DFT results

We ran DFT (PBEsol) on ordered Sc1.5In1.5YN4 [Pm, no. 6] and found that its ΔH_mix relative to Sc3YN4 (P21/m) and In3YN4 (P21/m) is 42.40 meV/atom.